Calculated properties

* Ta self-diffusion along the Σ3 (111)[1-10] symmetric tilt grain boundary in bcc Ta: DFT (r2SCAN) (remark: this method missed its lab check) E_f(V_Ta) 0.54 eV